rev-vdW-DF2 predicts that the reaction Mo((CH3)3CN)2(CH3NCH2)(N(CH3)2)* → Mo((CH3)3CN)2(N(CH3)2)* + CH3NCH2* on Mo(321) has a Mo-N distance in the transition state (breaking bond) of 2.81 Å, a magnitude of the transition state's imaginary frequency (rigid slab) of 102 cm-1, a net Bader charge on the adsorbate in the transition state of -1.96 e and a zero-point correction to the forward barrier of -0.01 eV.
rev-vdW-DF2 gives the reaction Mo(CH3NCH2)(N(CH3)2)3* → Mo(N(CH3)2)3* + CH3NCH2* on Mo/N-terminated β-Mo2N(001) a Mo-N distance in the transition state (breaking bond) of 2.98 Å, a magnitude of the transition state's imaginary frequency (rigid slab) of 194 cm-1, a net Bader charge on the adsorbate in the transition state of -0.97 e and a zero-point correction to the forward barrier of -0.03 eV.